* Pd₄YCa₃ (space group P4/mmm, #123): r2SCAN NN Y–Pd separation 2.96 Å, NN Ca–Pd separation 3.03 Å
* ordered GeI₁.₅Br₀.₅ (space group C2/m, #12): r2SCAN+rVV10 NN Ge–Br separation 2.78 Å, NN Ge–I separation 2.93 Å
* AuPd₆Ge (space group P4/mmm, #123): r2SCAN NN Pd–Ge separation 2.68 Å, nearest-neighbour spacing d(Pd–Pd) 2.68 Å, NN Pd–Au separation 2.81 Å
* ZrI₂Br (space group Ama2, #40): r2SCAN+rVV10 NN Zr–Br separation 2.72 Å, NN Zr–I separation 2.90 Å